Simulation summary

crystal, space group, method, remark, energy of mixing from YAgS2 and ScAgS2 in the P3m1 structure [meV/atom]
Y2ScAg3S6, No. 157, WC, doubtful: it includes the strain energy of another functional's geometry, 6.292